Computed values

formula, method, remark, result
C grain boundary diffusion along the Σ9 (114)[1-10] symmetric tilt boundary in fcc Rh, r2SCAN, this method missed its lab check, "sum of migration energy along [1-10] and any defect formation energy 0.78 eV; sum of migration energy along [22-1] and any defect formation energy 1.90 eV; change in diffusion activation energy from bulk to boundary (direction of lowest activation energy) -0.83 eV; Qgb − Qv + E_seg (minimum over directions, E_seg < 0 for segregation) -1.38 eV"
P diffusion along the Σ3 (111)[1-10] symmetric tilt grain boundary in fcc Ir, r2SCAN, this method missed its lab check, "sum of migration energy along [1-10] and any defect formation energy 1.80 eV; sum of migration energy along [11-2] and any defect formation energy 1.80 eV; change in diffusion activation energy from bulk to boundary (direction of lowest activation energy) -0.33 eV; Qgb − Qv + E_seg (minimum over directions, E_seg < 0 for segregation) -0.51 eV"